- monoclinic NaAgAl2S2Te2 in C2: r²SCAN volume 26 Å3/atom